First-principles data

We ran r²SCAN+rVV10 on rev-vdW-DF2 geometries on an ordered monolayer of the thiol C18H38S (R-SH → RS* + ½ H2, R = octadecyl) on pristine Ti(0001) (molecular coverage 4.49 nm⁻², 1 per periodic cell) (remark: not checked against measurements; r2SCAN+rVV10's magnetism here may be an artefact; without spin, though the layer may be magnetic) and found that its ΔE_rxn per molecule (vs uncoated surface + gas, negative if favourable) is -4.47 eV.